Computed values

[B3LYP-D4/C-PCM with no outer waters] aqueous C4H6O6, singlet, protonated at alcohol O ×2 and carboxyl O ×2; ligand, in any protonation state: L-tartrate: highest harmonic wavenumber = 3710 cm-1
[HSE06 ΔSCF on r2SCAN geometries] zinc-blende GaAs (space group F-43m), Sn on As's site, charge -1, atom: As with 4 Ga at 2.43 to 2.46 Å, 4.1 Å from the defect (remark: such values missed their lab check; one k-point can split like atoms by about 0.3 eV): core-level As 3d binding-energy shift (relative to the perfect crystal) = -0.28 eV
[RPBE ΔSCF on r2SCAN+rVV10 geometries] bare RuAl (110) substrate, surface Ru atom (bonded to 6 Al and 4 Ru, and to Br of the adsorbate; 0.1 Å above the adsorbate-free surface's top heavy atom; one of 2 alike) beside intact adsorbed SiBr4, areal coverage of 1.00 per square nanometer (remark: its lab check passed, but had no case like this; at best metastable, as a reacted form is lower): core-level Ru 3d5/2 binding-energy shift (relative to the substrate's own line) = 0.01 eV
[ωB97X-D3(BJ)] gaseous Ti(GeH3)Cl3⁺, doublet, rearranged, cation of: trichloro(germyl)titanium: Hirshfeld charge on the Ti atom = 0.63 e, least positive Hirshfeld charge on one Cl atom = -0.07 e, most positive Hirshfeld charge on one Cl atom = 0.03 e, Hirshfeld spin population on the Ti atom = 0.98, lowest Hirshfeld spin population on one Cl atom = -0.01, highest Hirshfeld spin population on one Cl atom = 0.02